DFT results

| Crystal | Space group | System | Theory | Remark | Result |
|---|---|---|---|---|---|
| surface reaction SiFN(CH$_{3}$)$_{2}$_ads → N(CH$_{3}$)$_{2}$_ads + SiF_ads on tetragonal WSi$_{2}$(112), Si termination | - | - | rev-vdW-DF2 | the surface itself rearranges | breaking N-Si bond distance at the TS 2.49 Å; absolute value of the transition-state imaginary frequency, frozen slab 63 1/cm; Bader charge on the adsorbate in the transition state (net) -0.71 e; E$_{ZPE}$(TS) − E$_{ZPE}$(IS) -0.05 eV |
| V_O in amorphous In-Ga-Zn-O (In:Ga:Zn = 2:1:3 at. ratio) | - | simulation cell of 162 atoms, sample ID 6 | HSE06 (relaxed in HSE06) | a learned potential made the glass; not checked against measurements; the RPA puts such levels lower in energy | defect level +2/0 below E$_{C}$ (positive = below the CBM), with each charge state at its minimum-energy site -0.41 eV |
| single Zr atom on free-standing graphene with a one-ring six-atom hole | - | relaxed adsorbed position, 66 atoms per periodic cell of the sheet | r2SCAN+rVV10 | - | φ on the metal-atom side 4.45 eV |
| gallium mononitride (GaN) | - | Zr$_\text{Ga}$ defect, charge +1, atom: N with 4 Ga at 1.96 to 1.99 Å, 3.1 Å from the defect | PBEsol ΔSCF on r2SCAN geometries | such values missed their lab check | N 1s binding energy shift with respect to the pristine bulk 0.49 eV |
| a shorted capacitor of wurtzite Al0.67Sc0.33N (0001) between Ti-ended TiC(111) electrodes | - | 8 cation planes thick, ordered alloy with zigzag chains of the rarer cation, rock-salt TiC strained to fit the film, abrupt single-domain model | self-consistent HSE06 on r2SCAN+rVV10 geometries | not checked against measurements; the electrode is strained by up to 7.1%; a band edge is near the Fermi level in r2SCAN+rVV10, so carriers may spill into the film; a hybrid is unreliable in the metal | internal electric field along the film normal (positive along the polarization) -3.4 MV/cm |
| HfSiO4 | I41/amd | Al on Si's site next to P on Si's site, charge 0, Cs symmetry, local vibrational mode: the only one | RPBE at r2SCAN's lattice | its lab check passed, but had no case like this; may lie within the host's longitudinal optical band | harmonic wavenumber 1128 1/cm |
| wurtzite ZnO with Sr on 33.3% of the cation sites | - | stress-free, one quasi-random Zn32Sr16O48 cell, lowest unconstrained path found for polarization reversal in 48 formula units | r2SCAN+rVV10 | not checked against measurements; the path passes a structure below both polar states | ferroelectric switching barrier 10.1 meV per formula unit |
| HfO$_{2}$ in the polar orthorhombic Pca2_1 phase | - | ε$_{biax}$ = -3%, (011) film, monodomain, axes: 1 long, 3 along P (P = 0 in fluorite) | r2SCAN+rVV10 | not checked against measurements | stiffness tensor element c$_{11}$ 492 GPa; stiffness tensor element c$_{22}$ 467 GPa; stiffness tensor element c$_{33}$ 427 GPa; stiffness tensor element c$_{23}$ 158 GPa; stiffness tensor element c$_{13}$ 158 GPa; stiffness tensor element c$_{12}$ 206 GPa |
| amorphous SiO$_{2}$ with an OH coverage of 4.1 nm⁻² | - | etch step (*O)SiF3 + HF(g) → *OH + SiF4(g) (HF breaking the last Si-O back bond; once the site has reacted with 2 HF), initial first coordination shell of one Si: F at 1.56, 1.57, 1.57 Å and O at 1.60 Å, in-plane cell area 1.45 nm² | RPBE//r2SCAN+rVV10 | r2SCAN+rVV10 missed its lab check on barriers; a lower path may exist; one patch of a glass that a learned potential made; one site of one small amorphous model; the surface is metastable, as it has a lower form | activation barrier relative to the adsorbed state 1.38 eV; energy of the TS referenced to the separated reactants 1.12 eV; E$_{a}$,rev (from the adsorbed products) 1.42 eV |
| 2×1-reconstructed Si(001) with unrebonded SB steps, otherwise H-terminated | - | reaction PH3(g) → PH2* + H* (dissociative adsorption) at two neighbouring atoms of a step's edge (bare Si and bare Si), A = 4.73 nm² per surface cell | r2SCAN+rVV10 | this method missed its lab check on barriers; a spin crossing wasn't calculated | activation barrier relative to the adsorbed state 0.11 eV; apparent barrier referenced to separated reactants -0.83 eV; reverse activation barrier E$_{a}$(rev) 1.62 eV |
| Si2N2O | Cmc21 | F on O's site next to O on N's site, in its lowest form at each charge | DD-r2SCAN | not checked against measurements | (0/-2) level relative to the valence band maximum 6.43 eV; d(E$_{T}$ − E$_{V}$)/dp, 0/-2 level 26 meV/GPa; rate of change with pressure of E$_{C}$ − E$_{T}$ for the (0/-2) level 38 meV/GPa |
| single K atom adsorbed on suspended single-layer black phosphorus | - | - | DFT-HSE06 | depends on the cell's size; not checked against measurements | binding energy of the free neutral atom to the sheet (positive if bound) 1.52 eV |
| hydroxylated α-Al2O3(0001), with 15.3 bridging OH per nm², after replacing 15.3 OH per nm² by F | - | reaction OH(surface) + 1/2 F2(g) → F(surface) + 1/2 O2(g) + 1/2 H2(g), 1.37 nm² cell | rev-vdW-DF2//r2SCAN+rVV10 | not checked against measurements | integral reaction energy at this coverage, averaged from zero coverage -0.72 eV |
| P42/nmc HfO$_{2}$ containing 12.5 cation% V and compensating cation vacancies on 3.12% of the cation sites | - | zero stress, one Hf$_{27}$V$_{4}$O$_{64}$ special quasirandom structure (SQS) | r2SCAN+rVV10 | the tetragonal cell is distorted, and is tetragonal only on average | mean Bader net atomic charge on vanadium 2.33 e; mean Bader net atomic charge on hafnium 2.73 e; mean Bader net atomic charge on oxygen -1.30 e |
| 4H-SiC | P63mc | B on C's site next to B on Si's site, in its lowest form at each charge | DFT-HSE06 | not checked against measurements | (0/-1) level relative to the valence band maximum 1.46 eV; d(E$_{T}$ − E$_{V}$)/dp, 0/-1 level -7 meV/GPa; rate of change with pressure of E$_{C}$ − E$_{T}$ for the (0/-1) level 10 meV/GPa |
| interstitial hydrogen near the interface between SiO$_{2}$ and Si(111) | - | interface 2, 9.0 Å deep in Si, 2 bonded Si neighbours when charged +1, 1 when charged -1 | DFT-HSE06 | one site in one model; shallow levels aren't counted | charge state of lowest formation energy with E$_{F}$ at the silicon valence band edge 1 e; most stable charge state for a Fermi level at the Si conduction-band edge -1 e |
| Zr(NMe2)4 adsorbed on bare amorphous InGaZnO4 | - | 0.86 intact molecules per nm² | HSE06-D3//r2SCAN+rVV10 | not checked against measurements; partly dissociated, with a bond stretched by over 18%; one small patch, and a learned potential made the glass | adsorption energy E$_{ads}$ (negative = exothermic) -4.26 eV |
| HfZrO4 | Pc | Y on Hf's site next to interstitial H, polar orthorhombic phase, Hf and Zr in alternate (001) planes, charge 0, C1 symmetry, local vibrational mode: the 2nd highest of 2, a bend or wag of H across its bond to O | DFT-r2SCAN | - | fractional contribution of the defect's hydrogen atom to the kinetic energy of the mode 0.92; modal KE fraction (O neighbour, 0.97 Å from defect H) 0.04 |
| reaction MoHCp2* → MoCp2* + H* on Mo/N-terminated β-Mo2N(001) | - | - | rev-vdW-DF2 | - | breaking Mo-H bond distance at the TS 2.79 Å; absolute value of the transition-state imaginary frequency, frozen slab 227 1/cm; Bader charge on the adsorbate in the transition state (net) -1.14 e; E$_{ZPE}$(TS) − E$_{ZPE}$(IS) -0.06 eV |
| PbTiO$_{3}$ with the perovskite structure | - | P4mm phase, (001) film, biaxial strain of -3% | DFT-PBEsol | not checked against measurements; functionals give different forms of the perovskite cell | total-energy difference (strained minus stress-free cell) 0.3 meV per formula unit; mean in-plane stress σ$_{∥}$ (tension positive) 0.3 GPa |
| Al at the coincidence interface of Ir(111) with Ta-terminated WC-type TaN(0001) | - | one solute atom per 1.02 nm², matched at 16:13 surface cells, rotated by 13.9°, TaN strained by 2.7% and 2.7% | DFT-PBEsol | the same calculation in r2SCAN missed its lab check; an idealized interface, with no sites tried inside the TaN; the conductor would break within itself first | Rice-Wang change in cleavage work per impurity atom (negative when embrittling), impurity left on the TaN side of the cleaved interface 1.10 eV |
| magnesium monoxide (MgO) | - | migration of the N$_\text{O}$–Vac$_\text{O}$ pair, path: the lowest for long-range travel, charge +1 | DFT-r2SCAN | a rival form or path lies close; not checked against measurements | migration volume (positive if pressure raises the barrier) 3.4 Å^3; biaxial strain sensitivity of the activation energy for migration, (001) plane, tension positive, signed minimum over orientations -111 meV/%; strain derivative of the migration barrier for biaxial strain in the (001) plane (tensile positive), maximum over orientations -18 meV/%; (∂E$_{m}$/∂ε)_min over orientations, uniaxial stress along [110], tension positive -188 meV/%; highest change in migration barrier per unit tensile strain over all orientations, uniaxial stress along [110] 83 meV/% |
| polar orthorhombic (Pca21) Hf0.5Zr0.5O2 with Gd on 6.25% of the cation sites, Ce on 3.12% of the cation sites and compensating vacancies on 1.56% of the O sites | - | stress-free, one quasi-random Zr15Hf14Gd2CeO63 cell | r2SCAN+rVV10 | - | ECN of Ce 6.5; mean bond length at Ce sites 2.271 Å; ECN of O 3.4; mean bond length at O sites 2.146 Å |
| thermal ALD of Ni2Si on Ni-terminated δ-Ni2Si(100) (axes b < a < c) from Ni(EtCp)2, then SiH3CH3 | - | doses: 10 Pa for 2 s then 100 Pa for 10 s, with 5 s purges | a mean-field microkinetic model on optB88-vdW//rev-vdW-DF2 (worse than guessing on published processes) | this model missed its lab check; growth from the precursor alone may be false; the model has no sink for the precursor's carbon, so any that stays limits growth; saturation is unsure, as dense layers rebuild the surface; no growth of Ni2Si, with solid C favoured; that may be false, as this functional puts deposition too far uphill | net areal density of Ni atoms added per cycle at 100 °C 0.00 atoms/nm²; net areal density of Si atoms added per cycle at 100 °C 0.0067 atoms/nm²; net areal density of Ni atoms added per cycle at 300 °C 0.00 atoms/nm²; net areal density of Si atoms added per cycle at 300 °C 0.00 atoms/nm²; net areal density of Ni atoms added per cycle at 400 °C 0.00 atoms/nm²; net areal density of Si atoms added per cycle at 400 °C 0.00 atoms/nm² |
| gaseous InMe2(hfac) | - | name: (hexafluoroacetylacetonato)dimethylindium | ωB97X-D3(BJ) | - | In Hirshfeld charge 0.63 e; Hirshfeld charge on each CH3 ligand -0.14 e; Hirshfeld charge on the hexafluoroacetylacetonato ligand -0.34 e |
| vacancy-compensated Co-doped Pca2₁ Hf$_{0.5}$Zr$_{0.5}$O$_{2}$, Co on 9.38% of cation sites and vacancies on 4.69% of O sites | - | no applied stress, random alloy modelled by one Zr$_{15}$Hf$_{14}$Co$_{3}$O$_{61}$ SQS, single-domain, axis convention: 1 the longest axis, 3 parallel to P on the fluorite-referenced branch | DFT-r2SCAN | not checked against measurements | e$_{33}$ -0.84 C/m²; e$_{31}$ -0.23 C/m²; e$_{32}$ -1.05 C/m²; e$_{15}$ 0.18 C/m²; e$_{24}$ 0.89 C/m² |
| Sn_Se point defect in suspended monolayer 2H-MoSe$_{2}$ | - | - | rev-vdW-DF2 | a lower bound, as the guest's own compounds aren't counted; not checked against measurements | defect formation energy in the neutral charge state, Mo-rich limit, α-Sn reference 1.64 eV; defect formation energy in the neutral charge state, Se-rich limit, α-Sn reference 2.56 eV |
| aluminium nitride (AlN) | - | N$_\text{Al}$ defect, spin state with total moment 0 μB for defect charge 0 and 1 μB for defect charge -1, metastable form of the defect at charge -1 | HISS | a lower electronic state was found; one vibration describes it poorly; such barriers missed their lab check, and real ones can be far lower | classical barrier for electron capture at charge state 0 (configuration-coordinate diagram) 0.05 eV; Marcus barrier for electron capture in charge state 0 0.09 eV |
| amorphous indium gallium zinc oxide with an atomic ratio of In:Ga:Zn = 2:2:1 | - | O atom (bonded to 2 In, 1 Ga and 1 Zn at 1.85 to 2.42 Å), pristine, quenched model 7 | LAK on r2SCAN geometries | such values missed their lab check; a learned potential made the glass; the sign means little, as η is near 1 | nuclear quadrupole coupling constant C_Q of ¹⁷O 2.30 MHz |
| gas-phase reaction GaH2(OEt) → GaH(OEt) + H | - | - | r2SCAN-D4//PBE0-D3(BJ) | not checked against measurements | enthalpy of bond dissociation at 298 K 320.3 kJ/mol |
| Cr substitutional at the Pt site of freestanding single-layer 1T-PtSe$_{2}$ | - | - | DFT-HSE06 | a hybrid suits the metal reservoir poorly; not checked against measurements | formation energy when neutral (from bcc Cr and fcc Pt) 0.14 eV |
| vacancy-compensated In-doped Pca2₁ ZrO$_{2}$, In on 6.25% of cation sites and vacancies on 1.56% of O sites | - | zero external stress, single Zr$_{30}$In$_{2}$O$_{63}$ SQS cell, concerted ferroelectric switching via tetragonal geometry | DFT (LDA) | the same calculation in r2SCAN+rVV10 missed its lab check; real films switch at far lower fields | forward-switching intrinsic E$_{c}$, from the steepest gradient of the energy–polarization path 7.6 MV/cm; ideal coercive field from the steepest point of the switching energy profile, backward 8.3 MV/cm |